| Compound | Space group | Method | Cell volume per atom [Å^3/atom] |
|---|---|---|---|
| La2AsSe | C2/c | PBEsol | 27.9 |